With r2SCAN, we obtain for ordered Cd0.25Zn0.75Te in Pmm2, No. 25 a volume of 30.1 Å³ per atom.

With MACE-MPA-0 (machine-learned potential), we obtain for BiCa2Sb2 in Immm, No. 71 a volume of 31.1 Å³ per atom.

Calculations on NbMo4 in Fmmm with HSE12s yield a volume of 15.8 Å³ per atom.

Calculations on B1 BaO with rigid-ion Morse (force field) yield a volume of 20.8 Å³ per atom.

With HISS, we obtain for Heusler Co2FeGe (under uniaxial strain of +1.6% in the [111] direction) a volume of 11.7 Å³ per atom.

Calculations on Sc3AlN in Pm-3m with MS1 yield a volume of 17.4 Å³ per atom.

With HSE06, we obtain for HgAg2GeSe3Te in Cm, No. 8 (external pressure of 2 GPa) a volume of 26.9 Å³ per atom.

Calculations on IrAg2Sc3 in P-3m1, No. 164 with PET-OMAD-S (machine-learned potential) yield a volume of 18.0 Å³ per atom.

With PBEsol, we obtain for CSi7 in Cm, No. 8 a volume of 17.2 Å³ per atom.

With PBEsol, we obtain for Sn4PbMgSe6 in P2/m, No. 10 a volume of 25.9 Å³ per atom.

Calculations on Cd3Zr2 in P4/nmm, No. 129 with HSE12s yield a volume of 21.8 Å³ per atom.

With GAM, we obtain for Cs5CuO2Te in P4/mmm a volume of 41.2 Å³ per atom.

Calculations on CdHg2Zn2S5 in R3m with PET-MAD-S 1.6 (machine-learned potential) yield a volume of 23.2 Å³ per atom.

Calculations on Sr3Ca2Bi2O2 in P-4m2 with PBEsol yield a volume of 26.3 Å³ per atom.

With PET-OMat-S (machine-learned potential), we obtain for Li7O2I3 in I4/mmm a volume of 17.5 Å³ per atom.

Calculations on Eu2O2Se in P-3m1, No. 164 (under uniaxial strain of -3% in the [11-20] direction) with r2SCAN yield a volume of 18.5 Å³ per atom.